Calculations on LuTaOs2 (Fm-3m) with r2SCAN meta-GGA yield an enthalpy of formation of -0.43 eV atom⁻¹.

Calculations on YZrF₇ (P2₁, No. 4) with r2SCAN meta-GGA yield an enthalpy of formation of -4.22 eV atom⁻¹.

With r2SCAN meta-GGA, we obtain for LaTa₇W₂ (P4/nmm, No. 129) an enthalpy of formation of 0.03 eV atom⁻¹.

With r2SCAN meta-GGA, we obtain for gadolinium copper oxide (I4/mmm, No. 139) an enthalpy of formation of -2.88 eV atom⁻¹.